{"compound": "N on O's site in amorphous In-Ga oxide (In:Ga = 1:2)", "system": "at an O site originally bonded to Ga at 1.89 Å, Ga at 2.10 Å, In at 2.21 Å, In at 2.24 Å, Fermi level at the conduction band minimum, against ½N2 and ½O2", "method": "DD-PBE0", "remark": "a learned potential made the glass; not checked against measurements, and a related check on crystals missed; a single hole may be bound too weakly; one site in one model", "E_form, charge state 0 [eV]": 4.57}
{"compound": "Ta(NH3)F5* on the N-terminated ε-TaN(10-11) surface", "method": "rev-vdW-DF2", "remark": "this method missed its lab check; some starts fell apart, so it may be short-lived", "formation energy referenced to solid Ta and gas-phase HF, NH3 and H2 [eV]": -9.84}
{"compound": "an O vacancy near the interface of amorphous HfO2 on amorphous InGaZnO4", "system": "4.1 Å into the amorphous InGaZnO4 from interface 2, at a site bonded to 1 Ga + 3 In, Fermi level at the VBM of amorphous InGaZnO4, against O2 molecules", "method": "DFT (r2SCAN)", "remark": "one site in one model; the defect moves or rebonds away from this site; a nearby site is lower; a lower state of another sort isn't counted; a lower structure may be missing; not checked against measurements", "E_form(q = +2) [eV]": 0.48}
{"compound": "adsorbed SiClN(CH3)2 on Ni–Si-terminated NiSi(010) (lattice constants ordered b < a < c)", "method": "RPBE//rev-vdW-DF2", "remark": "the same calculation in rev-vdW-DF2 missed its lab check", "formation energy relative to CH4(g), NH3(g), SiH4(g), HCl(g) and H2(g) [eV]": 0.44}
{"compound": "AlH(CH3)2F/IrAl(110) with mixed Al/Ir termination", "method": "r2SCAN+rVV10//rev-vdW-DF2", "remark": "the same calculation in rev-vdW-DF2 missed its lab check; a bond is so stretched that an adsorbate may be little more than its pieces; some starts fell apart, so it may be short-lived", "formation energy referenced to solid Al and gas-phase CH4, HF and H2 [eV]": -3.11}
{"compound": "ring-C6 adsorbed on Ru(0001)", "system": "ring-C6: a ring of bare carbon atoms", "method": "r2SCAN+rVV10//rev-vdW-DF2", "remark": "the same calculation in rev-vdW-DF2 missed its lab check", "formation energy relative to CH4(g) and H2(g) [eV]": 10.53}
{"compound": "adsorbed SiH2Br on Si-terminated Mo3Si(110)", "method": "r2SCAN+rVV10//rev-vdW-DF2", "remark": "the same calculation in rev-vdW-DF2 missed its lab check", "ΔE_f (vs. SiH4(g), HBr(g), H2(g)) [eV]": -2.10}
{"compound": "adsorbed atomic H on Co/Si-terminated, (100)-oriented CoSi predosed with Cl to a coverage of 8.5 × 10¹⁴ atoms/cm²", "system": "1.17 nm² cell", "method": "rev-vdW-DF2", "remark": "this method missed its lab check on clean surfaces; the surface itself rearranges", "ΔE_f (vs. H2(g)) [eV]": -0.09, "ΔE_ads relative to the clean surface (positive = weaker adsorption) [eV]": 0.13}
{"compound": "Hf(NH3)Br3/HfN(100) with mixed Hf/N termination", "method": "RPBE//rev-vdW-DF2", "remark": "the same calculation in rev-vdW-DF2 missed its lab check; the program warned about an electronic state", "formation energy referenced to solid Hf and gas-phase HBr, NH3 and H2 [eV]": -6.15}
{"compound": "interstitial Cl in amorphous In-Ga-Zn oxide (In:Ga:Zn = 2:2:1)", "system": "at a site where it rests at charge -1 as a chloride ion, with Cl bonded to Ga at 2.30 Å, In at 2.64 Å, In at 2.80 Å, Fermi level at the conduction band minimum, against ½Cl2", "method": "HISS", "remark": "a learned potential made the glass; not checked against measurements; one site in one model", "E_form, charge state -1 [eV]": -1.37}
{"compound": "chlorine interstitial (Cl_i) in low-density amorphous InGaZnO4, density 5.24 g/cc", "system": "mean over sites, Fermi level at the conduction band minimum, against ½Cl2", "method": "hybrid DFT (HSE06)", "remark": "a learned potential made the glass; not checked against measurements", "E_form, charge state -1 [eV]": -1.37}
{"compound": "Co(CH3NC(CH3)NCH2) adspecies on (0001)-oriented Co", "method": "rev-vdW-DF2", "remark": "this method missed its lab check", "formation energy referenced to solid Co and gas-phase CH4, NH3 and H2 [eV]": 4.38}
{"compound": "substitutional Cl on the O site in amorphous In-Ga-O (In:Ga = 2:1)", "system": "at an O site originally bonded to In at 2.16 Å, In at 2.17 Å, In at 2.25 Å, In at 2.30 Å, Fermi level at the conduction band minimum, against ½Cl2 and ½O2", "method": "hybrid DFT (HSE06)", "remark": "a learned potential made the glass; not checked against measurements; one site in one model; may include the glass's own relaxation", "E_form, charge state +1 [eV]": 1.89, "E_form, charge state -1 [eV]": 4.33}
{"compound": "adsorbed CHCC on Si-terminated CoSi2(111)", "method": "optB88-vdW//rev-vdW-DF2", "remark": "the same calculation in rev-vdW-DF2 missed its lab check", "formation energy relative to CH4(g) and H2(g) [eV]": 5.17}
{"compound": "CF2C(O)CC(O)O_ads on copper (111)", "method": "RPBE//rev-vdW-DF2", "remark": "the same calculation in rev-vdW-DF2 missed its lab check", "formation energy relative to H2O(g), CH4(g), HF(g) and H2(g) [eV]": 11.42}
{"compound": "cyclo[CH2CHCHCHCHCH] adsorbed on Si-terminated Mo5Si3(110)", "method": "RPBE//rev-vdW-DF2", "remark": "the same calculation in rev-vdW-DF2 missed its lab check", "formation energy relative to CH4(g) and H2(g) [eV]": 7.50}
{"compound": "adsorbed Ni(CH2CHCH) on NiAl(110) (mixed Al/Ni termination, Al(CH3) precoverage 6.4 nm⁻²)", "system": "0.94 nm² cell", "method": "r2SCAN+rVV10//rev-vdW-DF2", "remark": "the same calculation in rev-vdW-DF2 missed its lab check on clean surfaces; the layer rearranges into a higher form than its reference, and a lower one may exist; an adsorbed state may be short-lived", "E_f [reference phases: Ni(s), CH4(g), H2(g)] [eV]": 4.82, "ΔE_ads relative to the clean surface (positive = weaker adsorption) [eV]": 0.60}
{"compound": "peroxide defect formed by hole self-trapping (charge state +2) in a-In2O3", "system": "on atoms within a few Å of an O site at the top of the valence band, originally bonded to In at 2.06 Å, In at 2.12 Å, In at 2.35 Å, Fermi level at the conduction band minimum, against the perfect film", "method": "DD-PBE0", "remark": "a learned potential made the glass; not checked against measurements, and a related check on crystals missed; one site in one model", "E_form, charge state +2 [eV]": 2.05}
{"compound": "Si-terminated IrSi(011) slab (axes b < a < c) carrying adsorbed IrCl(CO)", "method": "rev-vdW-DF2", "remark": "this method missed its lab check; some starts fell apart, so it may be short-lived", "ΔE_form, energy zero set by solid Ir and CH4, H2O, HCl and H2 gases [eV]": 0.43}
{"compound": "cyclo-C(CH2CH2)CHCHCHCH adsorbed on Mo(110)", "method": "RPBE//rev-vdW-DF2", "remark": "the same calculation in rev-vdW-DF2 missed its lab check", "formation energy relative to CH4(g) and H2(g) [eV]": 7.35}
{"compound": "Al(CH2CHCH2)(CH3)/CoAl(110) with mixed Al/Co termination", "method": "rev-vdW-DF2", "remark": "this method missed its lab check", "E_f [reference phases: Al(s), CH4(g), H2(g)] [eV]": 1.27}
{"compound": "SiI2CH3 adsorbed on the Si-terminated (112) surface of tetragonal WSi2", "method": "optB88-vdW//rev-vdW-DF2", "remark": "the same calculation in rev-vdW-DF2 missed its lab check", "formation energy relative to CH4(g), SiH4(g), HI(g) and H2(g) [eV]": -2.78}
{"compound": "F_O in amorphous In-Ga-Zn-O (In:Ga:Zn = 3:1:1)", "system": "at an O site originally bonded to In at 2.09 Å, In at 2.12 Å, In at 2.15 Å, Fermi level at the conduction band minimum, against ½F2 and ½O2", "method": "DD-PBE0", "remark": "a learned potential made the glass; not checked against measurements; one site in one model", "E_form, charge state +1 [eV]": -1.37}
{"compound": "F_i defect in amorphous In-Ga-Zn oxide, cation ratio In:Ga:Zn = 10:1:1", "system": "at a site where it rests at charge -1 as a fluoride ion, with F bonded to In at 2.16 Å, In at 2.33 Å, In at 2.52 Å, Fermi level at the conduction band minimum, against ½F2", "method": "HISS", "remark": "a learned potential made the glass; not checked against measurements; one site in one model", "E_form, charge state -1 [eV]": -3.48}
{"compound": "Mo(cyclo[CCHCHCHCH]) adsorbed on Si-terminated hexagonal MoSi2(10-11)", "method": "RPBE//rev-vdW-DF2", "remark": "the same calculation in rev-vdW-DF2 missed its lab check", "E_f [reference phases: Mo(s), CH4(g), H2(g)] [eV]": 5.92}
{"compound": "SiFI on Ni-terminated δ-Ni2Si(100), axes b < a < c", "method": "optB88-vdW//rev-vdW-DF2", "remark": "the same calculation in rev-vdW-DF2 missed its lab check; an adsorbate has partly split", "formation energy relative to HF(g), SiH4(g), HI(g) and H2(g) [eV]": -3.64}
{"compound": "O-site vacancy in amorphous quaternary In–Ga–Zn–O, In:Ga:Zn = 2:3:1", "system": "mean over sites, Fermi level at the conduction band minimum, against ½O2", "method": "HSE06 (relaxed in HSE06)", "remark": "a learned potential made the glass; not checked against measurements", "E_form, charge state +2 [eV]": 3.49}
{"compound": "near-interface oxygen vacancy at Al2O3/4H-SiC(0001)", "system": "0.8 Å into the amorphous Al2O3 from interface 1, the Si face, (0001), of 4H-SiC against Al2O3, at a site bonded to 1 Al + 1 Si, Fermi level at the VBM of 4H-SiC, against O2 molecules", "method": "DFT (r2SCAN)", "remark": "one site in one model; not checked against measurements", "E_form(q = +1) [eV]": 5.09}
{"compound": "V_N near the Si3N4/Al0.25Ga0.75N interface on the polar faces of Al0.25Ga0.75N", "system": "2.3 Å into the amorphous Si3N4 from interface 2, the N face, (000-1), of Al0.25Ga0.75N against Si3N4, at a site bonded to 3 Si, Fermi level at the VBM of Al0.25Ga0.75N, against N2 molecules", "method": "HISS", "remark": "one site in one model; includes a wider rearrangement of the stack; not converged with the cell's size; not checked against measurements", "E_form(q = +3) [eV]": -7.82}
{"compound": "interstitial oxygen near the interfaces of a HfO2/SiO2 bilayer dielectric on Si(001)", "system": "1.1 Å into the amorphous SiO2 from interface 1, the upper (001) face of Si against SiO2, bonded to 2 Si at charge 0, bonded to 2 Si at charge -2, Fermi level at the VBM of Si, against O2 molecules", "method": "DFT (r2SCAN)", "remark": "one site in one model; the defect moves or rebonds away from this site; not converged with the cell's size; its depth differs with its charge; not checked against measurements", "E_form(q = -2) [eV]": -2.55}
{"compound": "F_O in amorphous In-Ga-Zn-O (In:Ga:Zn = 2:1:1)", "system": "at an O site originally bonded to In at 2.10 Å, In at 2.17 Å, In at 2.19 Å, In at 2.38 Å, Fermi level at the conduction band minimum, against ½F2 and ½O2", "method": "hybrid DFT (HSE06)", "remark": "a learned potential made the glass; not checked against measurements; one site in one model; the ion has left its site, so it's more like an interstitial near a neutral vacancy", "E_form, charge state -1 [eV]": 0.69}
{"compound": "interstitial hydrogen near the interface between amorphous HfO2 and the underlying amorphous In2O3", "system": "0.9 Å into the amorphous HfO2 from interface 2, bonded to 1 O at charge +1, bonded to 2 In at charge -1, Fermi level at the VBM of amorphous In2O3, against H2 molecules", "method": "hybrid DFT (HSE06)", "remark": "one site in one model; not converged with the cell's size; not checked against measurements", "E_form(q = +1) [eV]": -3.58}